Simulation summary

Formula  Case  Method  Remark  Lower limit of log10 of the uptake rate on oxidised W over that on SiO2 (150 °C)  Lower limit of log10 of the uptake rate on oxidised W over that on SiO2 (250 °C)  Lower limit of log10 of the uptake rate on oxidised W over that on SiO2 (350 °C)  Upper limit of log10 of the uptake rate on oxidised W over that on SiO2 (150 °C)  Upper limit of log10 of the uptake rate on oxidised W over that on SiO2 (250 °C)  Upper limit of log10 of the uptake rate on oxidised W over that on SiO2 (350 °C)
OH-terminated amorphous WO3 (4.1 groups/nm², a model for natively oxidized W) compared to OH-terminated amorphous SiO2 (4.1 groups/nm²)  initial uptake of bis(ethylbenzene)molybdenum with no inhibitor, precursor at 10 Pa  transition-state theory on optB88-vdW//r2SCAN+rVV10 (no better than guessing on published processes)  r2SCAN+rVV10 missed its lab check on sticking probabilities; first steps on ideal surfaces, not a film's selectivity; one patch of a glass that a learned potential made; the limits are for a further step that takes 1 s or no time; the slab has a lower form; this approach missed its lab check on selectivity; uptake on SiO2 is rough; uptake on oxidised W is rough  0.0  1.9  1.9  3.2  6.2  7.7